DFT results

[ωB97X-D3(BJ)] gaseous GeMe3(dmp), name: (3-dimethylaminopropyl)trimethylgermane: Hirshfeld partial charge on germanium = 0.39 e, net charge on each methyl ligand from Hirshfeld population analysis = -0.10 e, Hirshfeld charge on the 3-dimethylaminopropyl ligand = -0.08 e